Simulation summary

Formula  Space group  Method  Result
NaZnSbS3  P21/m  r²SCAN+rVV10 shifted to the HSE06 gap  static index of refraction (electronic only) 2.41; ε_inf 5.79; optical constant n at 589 nm 2.60; long-wavelength birefringence 0.377; birefringence at 589 nm 0.519; direct-transition absorption onset at α = 1 × 10⁴ cm⁻¹ 2.86 eV
PaCu2Rb2Se4  C2/m  r²SCAN+rVV10 shifted to the HSE06 gap  static index of refraction (electronic only) 2.39; ε_inf 5.73; optical constant n at 589 nm 2.57; long-wavelength birefringence 0.243; birefringence at 589 nm 0.310; direct-transition absorption onset at α = 1 × 10⁴ cm⁻¹ 2.00 eV
Mn2Cs3Cl7  I4/mmm  r²SCAN+U+rVV10 shifted to the HSE06 gap  static index of refraction (electronic only) 1.74; ε_inf 3.01; optical constant n at 589 nm 1.76; long-wavelength birefringence 0.001; birefringence at 589 nm 0.002; Abbe's number 41
VThO4Cl  C2/m  r²SCAN shifted to the HSE06 gap  static index of refraction (electronic only) 2.00; ε_inf 4.01; optical constant n at 589 nm 2.06; long-wavelength birefringence 0.162; birefringence at 589 nm 0.181; Abbe's number 25